DFT results

Calculations on a Ga dangling bond back-bonded to three N atoms near the interface of SiO₂ on the polar faces of GaN (0.7 Å into the GaN from interface 1, the Ga face, (0001), of GaN against SiO2, total charge +1, reaction: Ga-H + H on an anion → bare Ga + H2) with HISS (remark: one path at one site in one model; an end point may not be fully relaxed; the end is hardly a minimum; not checked against measurements) yield an E_final − [E(isolated DB⁰) + E(H₂, gas) + E(h⁺ at GaN VBM)] of -3.55 eV.